Q: What does PBEsol give for InGa3As2Sb2 [Pm]?
A: The volume is 26.9 Å³/atom.